interstitial O near the interface of SiO2 on the polar faces of Al0.25Ga0.75N, 0.4 Å into the amorphous SiO2 from interface 2, the N face, (000-1), of Al0.25Ga0.75N against SiO2, bonded to 1 N + 1 Si at charge +1, bonded to 1 Al + 1 Ga + 1 Si at charge -2 by DFT-HSE06 (remark: one site in one model; includes a wider rearrangement of the stack; this method missed its lab check; includes rebonding) → vertical charge transition level above the Al0.25Ga0.75N VBM (charge +1 → 0) 2.32 eV, reorganisation energy released in charge state 0 after vertical charge transition from +1 1.53 eV, total mass-weighted displacement, +1/0 26.3 amu^½ Å